Formula, Space group, System, Method, Result
RbCu₄S₃, P4/mmm, "[110], [001] shear strain component = +1.8%", DFT-LDA, average DOS within approximately ±0.2 eV of the Fermi level 0.501 states/eV per atom
Mn₂TiMoO₇, Cm, -, DFT (PBEsol), density ρ 4.236 g/cm^3; nearest-neighbor distance averaged over all atoms 1.849 Å; a-axis length 6.448 Å; length of lattice vector b 8.733 Å; unit cell dimension c 5.203 Å; lattice parameter β (conventional cell) 101.9 degrees